{"formula": "tetragonal Ga₂SiTe", "sg": "I4̄2d", "xc": "PET-OMat-S+D3(BJ) (machine-learned potential)", "Voigt–Reuss–Hill shear modulus [GPa]": 29.48, "polycrystalline Young's modulus (Hill) [GPa]": 74.51, "C11 [GPa]": 79.18, "C12 [GPa]": 40.46, "C13 [GPa]": 38.56, "C33 [GPa]": 79.52}
{"formula": "trigonal RaAlO₆I", "sg": "P312", "case": "Alᵢ⁰, calculated in a cell of 27 atoms", "xc": "HSE", "remark": "doubtful: the cell's symmetry or starting geometry may have kept it from a lower structure", "theoretical largest spacing between adjacent energy levels near the Fermi level [eV]": 1.748, "theoretical energy separation between the highest filled and lowest empty states [eV]": 0.000}
{"formula": "orthorhombic FrZnI₃", "sg": "Cmc2₁", "xc": "r²SCAN", "ΔH_f [eV/atom]": -1.29}
{"formula": "(010) orthorhombic Ti₆WIr₅ surface", "sg": "Cmmm", "case": "slab thickness = 19.3 Å", "xc": "HSE", "theoretical band gap [eV]": 0.00}
{"formula": "tetragonal PdAuAl₄", "sg": "P4/mmm", "xc": "optB88-vdW", "density of electronic states g(E) within roughly 0.2 eV on either side of the Fermi level [states/eV per atom]": 0.349}
{"formula": "Hf2TaMoNb2", "sg": "Imma", "xc": "TM", "remark": "doubtful: it includes the strain energy of another functional's geometry", "mixing enthalpy with respect to P4/nmm HfTaNb and P4/nmm HfMoNb [meV per atom]": 17.25}
{"formula": "ilmenite CdSnO₃", "case": "S_O, 1 of 24 replaced", "xc": "LDA", "remark": "doubtful: it includes the strain energy of another functional's geometry", "substitution energy E_sub [eV]": 3.06}
{"formula": "2H-CuAlO₂", "sg": "P6₃/mmc", "case": "Zr_Al, 1 of 8 replaced", "xc": "HSE", "theoretical largest spacing between adjacent energy levels near the Fermi level [eV]": 2.796, "theoretical energy separation between the highest filled and lowest empty states [eV]": 0.000}